With DFT (LDA), we obtain for a (001) superlattice of anatase TiO2 and GeO2 (5 and 1 cation planes in turn, stress-free) (remark: not checked against measurements) an energy relative to 0.833 anatase TiO2 + 0.167 rutile GeO2 of 66.6 meV per formula unit.